Simulation summary

Formula  System  Theory  Remark  Core-level C 1s binding-energy shift (relative to C on As's site at charge -1) [eV]
CuAu-I ordered In$_{0.5}$Ga$_{0.5}$As  hydrogen interstitial defect next to a carbon-for-arsenic substitution, In and Ga in alternate (001) planes (the real alloy is mostly random), charge 0, atom: C with 1 H at 1.11 Å, 1 Ga at 2.00 Å and 2 In at 2.22 to 2.23 Å, part of the defect  PBEsol ΔSCF on r2SCAN geometries  such values missed their lab check; one k-point can split like atoms by about 0.3 eV  0.03